Computed values

compound	symmetry	case	method	remark	result	experimental value
ordered Cd0.5Hg0.5Se	I-42d	neutral Hg monovacancy (V(Hg)), 32-atom simulation cell, with respect to the elemental phases	SevenNet-0+D3(BJ) (machine-learned potential)	-	formation energy 1.35 eV	-
InPd2Pt	P4/mmm	substitutional Au impurity at the Pd site (Au(Pd)), 25% Au-doped	PBEsol+DMFT	-	largest lasting moment of a d shell in the paramagnet 0.033 μB; largest instantaneous moment of a d shell 0.703 μB	-
Al5InSb6	Cm	substitutional Ge impurity at the Sb site (Ge(Sb)) (site 6 of 6), 1 in every 18 substituted	HSE	-	computed widest gap near the Fermi level 1.370 eV; computed gap between filled and empty levels 0.000 eV	-
CdCaBaSb2	Cmc21	substitutional Ag impurity at the Cd site (Ag(Cd)), 1 in every 6 substituted	HSE	-	computed gap between filled and empty levels 0.000 eV	-
Pt7ZnSi2	I4/mmm	(100) surface, 5.9 Å film	HSE	doubtful: it includes the strain energy of another functional's geometry	surface energy 1.82 J/m2	-
Cu3Pd3Pt	R-3	-	r²SCAN	-	lattice constant a 7.086 Å; lattice constant c 13.14 Å	-
B1 AgCl	-	substitutional Te impurity at the Cl site (Te(Cl)), 3.7% Te-doped	DSH	-	computed widest gap near the Fermi level 1.397 eV	undoped AgCl (Fm-3m): band gap = 3.2 eV (298 K)
Zr5Si2As	Fmmm	neutral As vacancy, 32-atom cell, from the pure elements	LDA	doubtful: it includes the strain energy of another functional's geometry	formation energy 5.73 eV	-
Pd2Mo2VTi	Imma	-	GGA-PBEsol	-	formation energy -0.30 eV/atom	-
Cs3ReO4	I-42m	(100) surface, 10.1 Å film	HSE	-	electron affinity 1.76 eV	-
CoRuZrHf	F-43m	-	PET-OMat-S (machine-learned potential)	without LO-TO splitting	highest zone-center phonon frequency 191 cm-1	-
GaAg2Ca4(10-11) surface	R-3m	t_film = 13.1 Å	r2SCAN+D3(BJ)	-	work function 2.68 eV	-
ordered Al0.25Ga0.75Te0.25Se0.25S0.5	Cm	-	rev-vdW-DF2	-	volume 24.8 Å³/atom	-
NiCo3O8	R-3m	-	LDA	-	density of states within about 0.4 eV of the Fermi level 0.778 states/eV per atom; spin polarisation near the Fermi level -29.81 %; largest spin moment on one atom 0.492 μB	-
SnPd2Ca	P63/mmc	neutral Ca monovacancy (V(Ca)), 32-atom simulation cell, with respect to the elemental phases	PET-OMat-S (machine-learned potential)	-	formation energy 2.95 eV	-
Mo2TaC2	P4/mbm	-	r²SCAN	-	density 11.57 g/cm³; mean distance to the nearest neighbour 2.270 Å; lattice constant a 6.156 Å; lattice constant c 3.006 Å; mean distance from C to its nearest neighbour 2.258 Å	-
MoSTe	P-6m2	Br substituting for Te, 1 in 8	rVV10	doubtful	net spin moment of the cell 0.443 μB; largest spin moment on one atom 0.086 μB	-
wurtz-stannite CdCu2SiS4	-	substitutional Ge impurity at the S site (Ge(S)) (site 3 of 3), 6.25% Ge-doped	HSE	-	lattice constant a 7.755 Å; lattice constant b 6.463 Å; lattice constant c 6.313 Å; mean distance from the doped site to its 4 nearest neighbours 2.513 Å; change in volume per atom 1.446 %	-
ordered HfS0.5Se1.5	Pmn21	-	rVV10	-	hole mass (harmonic mean over directions) 0.278 m_e; shear modulus (Hill average) 19.85 GPa; Young's modulus (Hill average) 50.19 GPa; Poisson's ratio (Hill average) 0.264	-
Mo3TaS7Se	P3m1	substitutional Br impurity at the S site (Br(S)) (site 3 of 7), 1 in every 28 substituted	rVV10	-	substitution energy -0.13 eV	-
CuAl2-type FeGe2	-	substitutional Ta impurity at the Ge site (Ta(Ge)), 1 in every 16 substituted	OFR2	doubtful: it includes the strain energy of another functional's geometry	substitution energy -0.04 eV	-
L12 FeNi3	-	substitutional Hf impurity at the Ni site (Hf(Ni)), 1 in every 24 substituted	HSE03	-	density of states within about 0.4 eV of the Fermi level 0.310 states/eV per atom; spin polarisation near the Fermi level -21.60 %; largest spin moment on one atom 3.469 μB	-
Mo2Sb3	C2/m	-	HSEsol	doubtful: the average over energy may be far from the value at the Fermi level itself, and can even change the other way	density of states within about 0.4 eV of the Fermi level 0.329 states/eV per atom	-
Al2CuNi2Pt(1 1 0) surface	P4mm	t_film = 8.2 Å	GGA-PBEsol	-	surface energy 1.72 J/m2	-
ordered BaTa0.5Nb0.5O3	Fm-3m	substitutional In impurity at the Ta site (In(Ta)), 1 in every 4 substituted	r²SCAN	doubtful	substitution energy 2.95 eV	-
ordered In0.25Al0.75As0.375Sb0.625	R3m	substitutional Te impurity at the Sb site (Te(Sb)) (site 5 of 5), 1 in every 15 substituted	GGA-PBEsol	doubtful: it relaxed to a cell whose proportions differ from the given one's by over 8%	substitution energy 0.25 eV	-
beta-ZrBaF6	-	-	HSE	-	computed band gap 8.80 eV	-
ordered Mg0.5Zn0.5Se(0 1 0) surface	Pmc21	t_film = 7.1 Å	HSEsol	-	electron affinity 3.33 eV	-
AgBaSbSe3(0 1 0) surface	P21/m	t_film = 4.2 Å	HLE17	-	electron affinity 3.74 eV	-
Co7Fe2Zr2Hf	C2	-	GGA-PBEsol	-	formation energy -0.28 eV/atom	-
Au2CuAgIn4Te8	Amm2	-	r²SCAN	-	formation energy -0.33 eV/atom	-
CdPSe2S	C2/m	isolated sheet, 1-layer-thick film	HSE06+D3	-	electron affinity 3.78 eV	-